Computed values

TiCl4 adsorbate on a distorted, bare cubic TaN(100) slab, coverage 0.65 per nm², intact
functional: RPA@PBEsol//r2SCAN+rVV10
remark: not checked against measurements; the thin slab distorts; the surface is metastable, as it has a lower form
energy of adsorption, negative when adsorption is favorable: -5.18 eV